Computed values

1. CsAgCl3 in I4/mmm, r2SCAN structure: r2SCAN meta-GGA (remark: without dispersion, so weakly bound layers or chains may lie too far apart) a-axis ρ₀λ figure of merit in the constant-mean-free-path approximation 53.4 ×10⁻¹⁶ Ω m², (ρ₀λ)_c, constant mean free path 136 ×10⁻¹⁶ Ω m², ρλ (constant λ, from direction-averaged σ) 67.0 ×10⁻¹⁶ Ω m²
2. AgMo6Te6 in #12, r2SCAN-optimized geometry with lattice parameters b < c < a: LAK (remark: without dispersion, so weakly bound layers or chains may lie too far apart) ρλ (constant λ, from direction-averaged σ) 69.9 ×10⁻¹⁶ Ω m²
3. ordered Mg0.5Cd0.5Ag in #225: r2SCAN + spin-orbit coupling (remark: not checked against measurements) ρ₀λ figure of merit in the constant-mean-free-path approximation 9.41 ×10⁻¹⁶ Ω m²
4. HfB12 in #225, structure optimized with r2SCAN: r2SCAN + spin-orbit coupling ρ₀λ figure of merit in the constant-mean-free-path approximation 13.0 ×10⁻¹⁶ Ω m²
5. C14 ScRu2, structure optimized with r2SCAN: HSE06 hybrid DFT a-axis ρ₀λ figure of merit in the constant-mean-free-path approximation 15.8 ×10⁻¹⁶ Ω m², (ρ₀λ)_c, constant mean free path 6.89 ×10⁻¹⁶ Ω m², ρλ (constant λ, from direction-averaged σ) 11.0 ×10⁻¹⁶ Ω m²
6. Y3Zn11 in #71, relaxed using the r2SCAN functional, a the shortest axis and c the longest: DFT (PBEsol) a-axis ρ₀λ figure of merit in the constant-mean-free-path approximation 11.2 ×10⁻¹⁶ Ω m², ρ₀λ product along b (constant mean free path approximation) 20.9 ×10⁻¹⁶ Ω m², (ρ₀λ)_c, constant mean free path 18.5 ×10⁻¹⁶ Ω m², ρλ (constant λ, from direction-averaged σ) 15.7 ×10⁻¹⁶ Ω m²
7. NbPd2 in #71, relaxed using the r2SCAN functional, a the shortest axis and c the longest: r2SCAN meta-GGA a-axis ρ₀λ figure of merit in the constant-mean-free-path approximation 6.08 ×10⁻¹⁶ Ω m², ρ₀λ product along b (constant mean free path approximation) 8.04 ×10⁻¹⁶ Ω m², (ρ₀λ)_c, constant mean free path 15.4 ×10⁻¹⁶ Ω m², ρλ (constant λ, from direction-averaged σ) 8.48 ×10⁻¹⁶ Ω m²
8. LaAg3Al2 in #191, structure optimized with r2SCAN: r2SCAN + spin-orbit coupling a-axis ρ₀λ figure of merit in the constant-mean-free-path approximation 16.8 ×10⁻¹⁶ Ω m², (ρ₀λ)_c, constant mean free path 11.6 ×10⁻¹⁶ Ω m², ρλ (constant λ, from direction-averaged σ) 14.6 ×10⁻¹⁶ Ω m²
9. La4Si4I3 in C2/m, r2SCAN structure, axes b < c < a: LAK (remark: without dispersion, so weakly bound layers or chains may lie too far apart) ρλ (constant λ, from direction-averaged σ) 77.5 ×10⁻¹⁶ Ω m²
10. ZrPtGe in #62, structure optimized with r2SCAN, axes chosen so that c > a > b: HSE06 hybrid DFT (remark: its Fermi surface is small, so slight doping could change this greatly) a-axis ρ₀λ figure of merit in the constant-mean-free-path approximation 260 ×10⁻¹⁶ Ω m², ρ₀λ product along b (constant mean free path approximation) 128 ×10⁻¹⁶ Ω m², (ρ₀λ)_c, constant mean free path 242 ×10⁻¹⁶ Ω m², ρλ (constant λ, from direction-averaged σ) 190 ×10⁻¹⁶ Ω m²
11. ScNi4Sn in #216, structure optimized with r2SCAN: r2SCAN meta-GGA ρ₀λ figure of merit in the constant-mean-free-path approximation 14.9 ×10⁻¹⁶ Ω m²
12. Y2Pd2In in #127, structure optimized with r2SCAN: HSE06 hybrid DFT a-axis ρ₀λ figure of merit in the constant-mean-free-path approximation 29.7 ×10⁻¹⁶ Ω m², (ρ₀λ)_c, constant mean free path 15.6 ×10⁻¹⁶ Ω m², ρλ (constant λ, from direction-averaged σ) 22.9 ×10⁻¹⁶ Ω m²
13. CaNiIn2 in #63, crystal structure from r2SCAN, cell edges a, c, b in order of increasing length: r2SCAN meta-GGA a-axis ρ₀λ figure of merit in the constant-mean-free-path approximation 14.4 ×10⁻¹⁶ Ω m², ρ₀λ product along b (constant mean free path approximation) 21.8 ×10⁻¹⁶ Ω m², (ρ₀λ)_c, constant mean free path 11.2 ×10⁻¹⁶ Ω m², ρλ (constant λ, from direction-averaged σ) 14.7 ×10⁻¹⁶ Ω m²
14. TiPdGe in #189, structure optimized with r2SCAN: r2SCAN + spin-orbit coupling a-axis ρ₀λ figure of merit in the constant-mean-free-path approximation 67.0 ×10⁻¹⁶ Ω m², (ρ₀λ)_c, constant mean free path 40.3 ×10⁻¹⁶ Ω m², ρλ (constant λ, from direction-averaged σ) 54.9 ×10⁻¹⁶ Ω m²
15. Cs2In3 in #139, structure optimized with r2SCAN: DFT (PBEsol) (remark: its Fermi surface is small, so slight doping could change this greatly; it has a gap, or nearly one, in some functional, so may be no metal) a-axis ρ₀λ figure of merit in the constant-mean-free-path approximation 164 ×10⁻¹⁶ Ω m², (ρ₀λ)_c, constant mean free path 720 ×10⁻¹⁶ Ω m², ρλ (constant λ, from direction-averaged σ) 221 ×10⁻¹⁶ Ω m²
16. D023-ZrGa3 in #139, structure optimized with r2SCAN: HSE06 hybrid DFT a-axis ρ₀λ figure of merit in the constant-mean-free-path approximation 15.2 ×10⁻¹⁶ Ω m², (ρ₀λ)_c, constant mean free path 33.3 ×10⁻¹⁶ Ω m², ρλ (constant λ, from direction-averaged σ) 18.6 ×10⁻¹⁶ Ω m²
17. ScRhSi2 in #62, structure optimized with r2SCAN, axes chosen so that c > a > b: r2SCAN meta-GGA a-axis ρ₀λ figure of merit in the constant-mean-free-path approximation 40.0 ×10⁻¹⁶ Ω m², ρ₀λ product along b (constant mean free path approximation) 22.4 ×10⁻¹⁶ Ω m², (ρ₀λ)_c, constant mean free path 123 ×10⁻¹⁶ Ω m², ρλ (constant λ, from direction-averaged σ) 38.6 ×10⁻¹⁶ Ω m²
18. β-LiAl, structure optimized with r2SCAN: HSE06 hybrid DFT ρ₀λ figure of merit in the constant-mean-free-path approximation 51.7 ×10⁻¹⁶ Ω m²
19. silver subfluoride (Ag2F) in P-3m1, r2SCAN structure: r2SCAN + spin-orbit coupling a-axis ρ₀λ figure of merit in the constant-mean-free-path approximation 17.0 ×10⁻¹⁶ Ω m², (ρ₀λ)_c, constant mean free path 100 ×10⁻¹⁶ Ω m², ρλ (constant λ, from direction-averaged σ) 23.5 ×10⁻¹⁶ Ω m²
20. Hf2Ni2Sn in #127: LAK (remark: not checked against measurements; the lattice has imaginary phonons at 295 K in one or more functionals) a-axis ρ₀λ figure of merit in the constant-mean-free-path approximation 42.4 ×10⁻¹⁶ Ω m², (ρ₀λ)_c, constant mean free path 7.96 ×10⁻¹⁶ Ω m², directionally averaged resistivity–mean free path product, constant-λ approximation 17.4 ×10⁻¹⁶ Ω m²
21. TaBe12 in #139, structure optimized with r2SCAN: DFT (PBEsol) a-axis ρ₀λ figure of merit in the constant-mean-free-path approximation 19.5 ×10⁻¹⁶ Ω m², (ρ₀λ)_c, constant mean free path 11.3 ×10⁻¹⁶ Ω m², ρλ (constant λ, from direction-averaged σ) 15.7 ×10⁻¹⁶ Ω m²
22. NaAlSi in #129, structure optimized with r2SCAN: HSE06 hybrid DFT a-axis ρ₀λ figure of merit in the constant-mean-free-path approximation 70.3 ×10⁻¹⁶ Ω m², (ρ₀λ)_c, constant mean free path 1010 ×10⁻¹⁶ Ω m², ρλ (constant λ, from direction-averaged σ) 102 ×10⁻¹⁶ Ω m²
23. Al5Mo in #167: TASK (remark: not checked against measurements) a-axis ρ₀λ figure of merit in the constant-mean-free-path approximation 22.6 ×10⁻¹⁶ Ω m², (ρ₀λ)_c, constant mean free path 19.4 ×10⁻¹⁶ Ω m², directionally averaged resistivity–mean free path product, constant-λ approximation 21.4 ×10⁻¹⁶ Ω m²
24. K3Au5In in #74, crystal structure from r2SCAN, cell edges a, c, b in order of increasing length: r2SCAN + spin-orbit coupling a-axis ρ₀λ figure of merit in the constant-mean-free-path approximation 28.1 ×10⁻¹⁶ Ω m², ρ₀λ product along b (constant mean free path approximation) 52.8 ×10⁻¹⁶ Ω m², (ρ₀λ)_c, constant mean free path 51.9 ×10⁻¹⁶ Ω m², ρλ (constant λ, from direction-averaged σ) 40.7 ×10⁻¹⁶ Ω m²
25. SnNb3S6 in #193, structure optimized with r2SCAN: HSE06 hybrid DFT a-axis ρ₀λ figure of merit in the constant-mean-free-path approximation 25.8 ×10⁻¹⁶ Ω m², (ρ₀λ)_c, constant mean free path 773 ×10⁻¹⁶ Ω m², ρλ (constant λ, from direction-averaged σ) 38.0 ×10⁻¹⁶ Ω m²
26. CaPtGa in #62, structure optimized with r2SCAN, axes chosen so that c > a > b: HSE06 hybrid DFT a-axis ρ₀λ figure of merit in the constant-mean-free-path approximation 14.1 ×10⁻¹⁶ Ω m², ρ₀λ product along b (constant mean free path approximation) 10.5 ×10⁻¹⁶ Ω m², (ρ₀λ)_c, constant mean free path 24.2 ×10⁻¹⁶ Ω m², ρλ (constant λ, from direction-averaged σ) 14.5 ×10⁻¹⁶ Ω m²
27. Pd3As in #82, structure optimized with r2SCAN: DFT (PBEsol) a-axis ρ₀λ figure of merit in the constant-mean-free-path approximation 34.1 ×10⁻¹⁶ Ω m², (ρ₀λ)_c, constant mean free path 15.9 ×10⁻¹⁶ Ω m², ρλ (constant λ, from direction-averaged σ) 24.7 ×10⁻¹⁶ Ω m²
28. TiRhSi in #62, structure optimized with r2SCAN, axes chosen so that c > a > b: r2SCAN + spin-orbit coupling a-axis ρ₀λ figure of merit in the constant-mean-free-path approximation 21.8 ×10⁻¹⁶ Ω m², ρ₀λ product along b (constant mean free path approximation) 14.8 ×10⁻¹⁶ Ω m², (ρ₀λ)_c, constant mean free path 13.2 ×10⁻¹⁶ Ω m², ρλ (constant λ, from direction-averaged σ) 15.9 ×10⁻¹⁶ Ω m²
29. BaPd2Sb2 in #139, structure optimized with r2SCAN: HSE06 hybrid DFT (remark: without dispersion, so weakly bound layers or chains may lie too far apart) a-axis ρ₀λ figure of merit in the constant-mean-free-path approximation 17.8 ×10⁻¹⁶ Ω m², (ρ₀λ)_c, constant mean free path 12.9 ×10⁻¹⁶ Ω m², ρλ (constant λ, from direction-averaged σ) 15.8 ×10⁻¹⁶ Ω m²
30. LiCu2Si in #225, structure optimized with r2SCAN: LAK ρ₀λ figure of merit in the constant-mean-free-path approximation 9.17 ×10⁻¹⁶ Ω m²
31. BaCuN in #15, r2SCAN-optimized geometry with lattice parameters b < c < a: r2SCAN + spin-orbit coupling (remark: its Fermi surface is small, so slight doping could change this greatly; it has a gap, or nearly one, in some functional, so may be no metal) ρλ (constant λ, from direction-averaged σ) 1220 ×10⁻¹⁶ Ω m²
32. Cu4Al in #198, structure optimized with r2SCAN: HSE06 hybrid DFT ρ₀λ figure of merit in the constant-mean-free-path approximation 17.8 ×10⁻¹⁶ Ω m²